Compound, Space group, Method, Result
Tl2BaThI8, P2/m, r²SCAN+rVV10, mean Bader charge (Tl) 0.61 e; mean Bader charge (Ba) 1.52 e; mean Bader charge (Th) 2.25 e; mean Bader charge (I) -0.62 e
Li4Mn3Fe3Te2O16, Cm, r²SCAN+U, energy above hull 33 meV/atom; density 4.83 g/cm³; formation energy with spin-orbit coupling -1.801 eV/atom
Mg2NbIr2, Cmmm, DFT (r2SCAN), volume 17.6 Å³ per atom
PbTh2N2, I4/mmm, DFT (r2SCAN), states at the Fermi level per eV per atom of its element (Pb 6s) 0.034; states at the Fermi level per eV per atom of its element (Pb 6p) 0.94; states at the Fermi level per eV per atom of its element (Th 6d) 0.12; states at the Fermi level per eV per atom of its element (Th 5f) 0.085; states at the Fermi level per eV per atom of its element (N 2p) 0.064
Ti4O7 (tetratitanium heptaoxide), C2/m, r²SCAN+U, net moment 0.00 μB per atom
C20H22CuN4O8, P-1, r²SCAN+rVV10 shifted to the HSE06 gap, refractive index at long wavelengths 1.78; electronic permittivity 3.17; refractive index at 589 nm 1.83; birefringence at long wavelengths 0.463; birefringence at 589 nm 0.529; Abbe number 22
BaYON, Pca2_1, DFT (r2SCAN), field gradient Vzz (Ba) -6.27 ×10²¹ V/m²; field gradient's asymmetry (Ba) 0.84; quadrupole coupling size (Ba) 35.8 MHz; highest NQR line (Ba) 19.9 MHz; field gradient Vzz (Y) 5.82 ×10²¹ V/m²; field gradient's asymmetry (Y) 0.83
Y3AgAu2In3, P-62m, DFT (r2SCAN), wavelength (dip in reflectance) 510 nm; reflectance (dip in reflectance) 46 %
K2B12H12 (dipotassium dodecahydrododecaborate), Fm-3, DFT (r2SCAN), electron density of states mass 0.57 m_e; effective density of conduction states at 300 K 1.1e+19 per cm³; distance to the next conduction band 1.05 eV; hole mass 15 m_e; hole density of states mass 20 m_e; effective density of valence states at 300 K 2.3e+21 per cm³
Ta4CSe5, C2/m, DFT (r2SCAN), mean interband ε2 from 800 to 2500 nm 11
TlSnIF2, P2_1/m, r²SCAN+rVV10, mean Bader charge (Tl) 0.69 e; mean Bader charge (Sn) 1.50 e; mean Bader charge (I) -0.59 e; mean Bader charge (F) -0.80 e
NiRu4Ga5, P4/mmm, DFT (r2SCAN), colour CIELAB (L*) 69; colour CIELAB (a*) -4; colour CIELAB (b*) -5; colour CIELAB (C*) 6